DFT results

| formula | symmetry | case | method | result |
|---|---|---|---|---|
| Sr2Ag6In | Cmcm | - | DFT-r2SCAN | formation energy -0.23 eV per atom |
| La5Sn2Ge (0 1 0) | Pbam | - | r2SCAN+rVV10 | surface energy 1.02 J/m² |
| spinel copper thiochromite | - | - | DFT-r2SCAN | shear modulus 42 GPa; Young's modulus 111 GPa |
| La6Ge3N2 (0 0 1) | I4/mmm | - | DFT-r2SCAN | surface energy 0.54 J/m² |
| ScSeS | P-1 | - | r2SCAN+rVV10 | magnetic moment 0.00 μB per atom |
| Ca2ZnGe2O7 | P-421m | (101) surface | DFT-r2SCAN | surface energy 0.85 J/m² |
| ScHfSi2 (1 1 1) | Amm2 | - | DFT-r2SCAN | surface energy 1.49 J/m² |
| NbRe (1 1 1) | Cmmm | - | DFT-PBEsol | surface energy 3.05 J/m² |
| LuZrRu2 | Fm-3m | - | DFT-r2SCAN | computed band gap 0.00 eV |
| SrCu2GeS4 | P3221 | (01-12) surface | DFT-r2SCAN | adsorption energy of whole H2 in r2SCAN -0.11 eV |
| Mn5Ga | Cmmm | (131) surface | DFT-r2SCAN | work function 4.39 eV |
| Y2GaS | Cmcm | - | DFT-HSE06 | computed band gap 0.00 eV |